With r2SCAN meta-GGA, we obtain for Hf2NbSi2(1 0 0) (P4/mbm, #127) (terminated by half a layer of Nb, with Si beneath) a work function φ of 3.98 eV. With r2SCAN meta-GGA, we obtain for Zr8C2N3(0 0 1) (C2/m, #12) (Zr-terminated, with Zr and 2 N beneath and, on the other side, terminated by 2 Zr, with C2N beneath) a mean surface excess energy per unit area of 2.40 J/m2 and an isotropic part of the mean tensile surface stress of 2.0 N/m. With r²SCAN with HSE06 band edges, we obtain for O on N's site in Y2(CN2)3 (R-3c) a (+/-) CTL above the VBM of 3.23 eV and a (+/-) CTL below the CBM of 2.00 eV. Calculations on As as a dilute alloying solute in Cr5Ge3 (I4/mcm, #140) with r2SCAN meta-GGA (remark: it replaces Ge; with a chemical potential of -0.03 eV for the replaced atom) yield an impurity solution energy relative to its pure element of -0.34 eV. With r²SCAN+U, we obtain for the (100) surface of ScZrMoO6 (P42nm) (ending in O over 2 O) a local magnetic moment of the topmost Mo atoms of 0.44 Bohr magnetons. With r²SCAN with HSE06 band edges, we obtain for S_P in FeSi4P4 (P1, #1) (Wyck. 1a, frac. coords. 0.16 0.01 0.31, most defect-favoring growth limit) a formation energy at the VBM for charge state +1 of -0.25 eV and a formation energy at the VBM for charge state 0 of 1.58 eV. With r²SCAN+rVV10 with HSE06 band edges, we obtain for La_Sr in Sr2ZnP2 (Ibam, #72) (in the growth environment that most promotes this defect) a formation energy at the VBM for charge state +1 of -0.32 eV and a formation energy at the VBM for charge state 0 of 1.05 eV. With HSE06 hybrid DFT, we obtain for C7H7MnN7O(0 1 0) (Cc, #9) (N-terminated, with H, N (out of CN), H (out of CH2), HN (out of CHN), C (out of CHN), CH (out of CH2), C (out of CN), 2 H, C and N beneath, from the bulk band edges) a conduction band minimum below the vacuum level of 3.66 eV.